First-principles data

Within r2SCAN ΔSCF on r2SCAN+rVV10 geometries, a surface Ni atom (bonded to 4 Si, and to C of the adsorbate; 0.3 Å above the adsorbate-free surface's top heavy atom) beside reacted Cr(CO)6 (split into C5CrO5 (on Ni and Si) and CO (on Ni)) on bare Pnma-NiSi(010) (shortest cell edge along b) (adsorbed at a surface density of 0.89 × 10¹⁴ per cm²) (remark: its lab check passed, but had no case like this; the thin slab distorts; the surface is metastable, as it has a lower form; other products may be lower) is found to have an EB(Ni 2p3/2) − EB(substrate Ni 2p3/2) of -0.42 eV, a Ni 2p3/2 CLS in the initial-state approximation, relative to the substrate peak of -0.38 eV and a Ni 2p3/2 XPS shift due to final-state effects, measured from the substrate's own peak of -0.04 eV.